## monoclinic YO$_2$H$_2$Cl [P2$_1$/m]
r2SCAN+rVV10 results
electron mass within layers: 1.2 m_e
electron density of states mass: 1.1 m_e
effective density of conduction states at 300 K: 3e+19 per cm³
distance to the next conduction band: 0.81 eV
hole mass: 1.7 m_e
hole mass within layers: 1.3 m_e

## monoclinic PaBiTe$_4$ [P2/m]
r2SCAN+rVV10 results
electron mass within layers: 3.0 m_e
electron density of states mass: 6.5 m_e
effective density of conduction states at 300 K: 4.1e+20 per cm³
distance to the next conduction band: 0.03 eV
hole mass: 0.77 m_e
hole mass within layers: 0.71 m_e

## monoclinic SiTeS [P2$_1$/c]
r2SCAN+rVV10 results
electron mass within layers: 0.50 m_e
electron density of states mass: 2.2 m_e
effective density of conduction states at 300 K: 8.1e+19 per cm³
distance to the next conduction band: 0.00 eV
hole mass: 2.0 m_e
hole mass within layers: 2.3 m_e

## SnF4 [Ccce]
r2SCAN+rVV10 results
electron mass within layers: 0.46 m_e
electron density of states mass: 0.55 m_e
effective density of conduction states at 300 K: 1e+19 per cm³
distance to the next conduction band: 3.54 eV
hole mass: 5.6 m_e
hole mass within layers: 3.9 m_e

## monoclinic Cu$_2$SrF$_8$ [C2/m]
r2SCAN+rVV10 results
electron mass within layers: 2.2 m_e
electron density of states mass: 2.9 m_e
effective density of conduction states at 300 K: 1.2e+20 per cm³
distance to the next conduction band: 0.16 eV
hole mass: 3.6 m_e
hole mass within layers: 40 m_e

## monoclinic LiSbO$_2$ [P2$_1$/c]
r2SCAN+rVV10 results
electron mass within layers: 0.75 m_e
electron density of states mass: 3.4 m_e
effective density of conduction states at 300 K: 1.6e+20 per cm³
distance to the next conduction band: 0.00 eV
hole mass: 4.4 m_e
hole mass within layers: 7.9 m_e

## ZrS2IBr [P-1]
r2SCAN+rVV10 results
electron mass within layers: 4.0 m_e
electron density of states mass: 5.2 m_e
effective density of conduction states at 300 K: 2.9e+20 per cm³
distance to the next conduction band: 0.92 eV
hole mass: 2.2 m_e
hole mass within layers: 2.8 m_e

## orthorhombic Ge$_2$SeS [Pmc2$_1$]
r2SCAN+rVV10 results
electron mass within layers: 0.85 m_e
electron density of states mass: 0.96 m_e
effective density of conduction states at 300 K: 2.3e+19 per cm³
distance to the next conduction band: 0.07 eV
hole mass: 1.0 m_e
hole mass within layers: 1.2 m_e

## monoclinic EuGe$_2$I$_6$ [C2/m]
r2SCAN+rVV10 results
electron mass within layers: 0.41 m_e
electron density of states mass: 1.0 m_e
effective density of conduction states at 300 K: 2.7e+19 per cm³
distance to the next conduction band of its spin: 0.28 eV
distance to the conduction bottom of the other spin: 0.01 eV
hole mass: 13 m_e

## monoclinic ScI$_2$Cl [C2/m]
r2SCAN+rVV10 results
electron mass within layers: 2.9 m_e
electron density of states mass: 6.2 m_e
effective density of conduction states at 300 K: 3.9e+20 per cm³
distance to the next conduction band: 0.00 eV
hole mass: 0.92 m_e
hole mass within layers: 1.0 m_e

## triclinic Pb$_2$HF$_{10}$P [P$\bar{1}$]
r2SCAN+rVV10 results
electron mass within layers: 1.1 m_e
electron density of states mass: 1.9 m_e
effective density of conduction states at 300 K: 6.6e+19 per cm³
distance to the next conduction band: 0.33 eV
hole mass: 3.7 m_e
hole mass within layers: 2.9 m_e

## SnSO4 [Pnma]
r2SCAN+rVV10 results
electron mass within layers: 1.1 m_e
electron density of states mass: 1.5 m_e
effective density of conduction states at 300 K: 4.7e+19 per cm³
distance to the next conduction band: 0.00 eV
hole mass: 1.7 m_e
hole mass within layers: 2.6 m_e

## C7H8KNO3 [P21/c]
r2SCAN+rVV10 results
electron mass within layers: 23 m_e
electron density of states mass: 13 m_e
effective density of conduction states at 300 K: 1.2e+21 per cm³
distance to the next conduction band: 0.00 eV
hole mass: 15 m_e
hole mass within layers: 10 m_e

## monoclinic CaSbS$_2$I [C2/m]
r2SCAN+rVV10 results
electron mass within layers: 0.33 m_e
electron density of states mass: 1.3 m_e
effective density of conduction states at 300 K: 3.7e+19 per cm³
distance to the next conduction band: 0.81 eV
hole mass: 1.1 m_e
hole mass within layers: 1.1 m_e

## monoclinic NpSe$_2$Cl$_2$ [C2/m]
r2SCAN+rVV10 results
electron mass within layers: 6.1 m_e
electron density of states mass: 6.8 m_e
effective density of conduction states at 300 K: 4.4e+20 per cm³
distance to the next conduction band of its spin: 0.05 eV
hole mass: 4.0 m_e
hole mass within layers: 6.6 m_e

## monoclinic PO$_2$ [P2$_1$/m]
r2SCAN+rVV10 results
electron mass within layers: 1.5 m_e
electron density of states mass: 6.7 m_e
effective density of conduction states at 300 K: 4.4e+20 per cm³
distance to the next conduction band: 0.00 eV
hole mass: 1.2 m_e
hole mass within layers: 1.1 m_e

## Zr(NH3)F4 [P-1]
r2SCAN+rVV10 results
electron mass within layers: 4.3 m_e
electron density of states mass: 7.5 m_e
effective density of conduction states at 300 K: 5.1e+20 per cm³
distance to the next conduction band: 0.14 eV
hole mass: 2.3 m_e
hole mass within layers: 2.4 m_e

## triclinic C$_{14}$H$_{24}$N$_6$Rb$_2$ [P$\bar{1}$]
r2SCAN+rVV10 results
electron mass within layers: 30 m_e
electron density of states mass: 13 m_e
effective density of conduction states at 300 K: 1.2e+21 per cm³
distance to the next conduction band: 0.40 eV
hole mass: 2.4 m_e
hole mass within layers: 5.7 m_e

## GaOCl [Pmmn]
r2SCAN+rVV10 results
electron mass within layers: 0.35 m_e
electron density of states mass: 0.37 m_e
effective density of conduction states at 300 K: 5.6e+18 per cm³
distance to the next conduction band: 1.40 eV
hole mass: 1.9 m_e
hole mass within layers: 1.4 m_e

## triclinic C$_7$H$_7$N$_2$NdO$_8$ [P$\bar{1}$]
r2SCAN+rVV10 results
electron mass within layers: 8.8 m_e
electron density of states mass: 7.4 m_e
effective density of conduction states at 300 K: 5e+20 per cm³
distance to the next conduction band: 0.12 eV
hole mass: 48 m_e
hole density of states mass: 16 m_e

## monoclinic ScSbSe$_3$ [P2$_1$/m]
r2SCAN+rVV10 results
electron mass within layers: 0.54 m_e
electron density of states mass: 1.7 m_e
effective density of conduction states at 300 K: 5.6e+19 per cm³
distance to the next conduction band: 0.40 eV
hole mass: 0.56 m_e
hole mass within layers: 0.58 m_e

## monoclinic MoO$_2$H [P2$_1$/m]
r2SCAN+U+rVV10 results
electron mass within layers: 1.1 m_e
electron density of states mass: 3.2 m_e
effective density of conduction states at 300 K: 1.4e+20 per cm³
distance to the next conduction band of its spin: 0.02 eV
hole mass: 1.6 m_e
hole mass within layers: 1.6 m_e

## monoclinic PdBrCl [P2$_1$/c]
r2SCAN+rVV10 results
electron mass within layers: 1.1 m_e
electron density of states mass: 5.0 m_e
effective density of conduction states at 300 K: 2.8e+20 per cm³
distance to the next conduction band: 0.00 eV
hole mass: 1.9 m_e
hole mass within layers: 1.7 m_e

## monoclinic Sn$_2$BeF$_6$ [C2/c]
r2SCAN+rVV10 results
electron mass within layers: 1.4 m_e
electron density of states mass: 2.2 m_e
effective density of conduction states at 300 K: 8.3e+19 per cm³
distance to the next conduction band: 0.51 eV
hole mass: 4.0 m_e
hole mass within layers: 5.3 m_e